{"formula": "hexagonal GeO", "sg": "P63mc, no. 186", "xc": "r²SCAN+rVV10", "remark": "doubtful: the cell is unstable against strain in DFT", "elastic constant C11 [GPa]": 30.46, "elastic constant C12 [GPa]": 101.0, "elastic constant C13 [GPa]": 11.49, "elastic constant C33 [GPa]": 32.48, "elastic constant C44 [GPa]": 14.57}